[PBE0@PBE] AlLiAs₂O₇ (space group C2, monoclinic): computed smallest valence-to-conduction band gap at the same k-point = 5.814 eV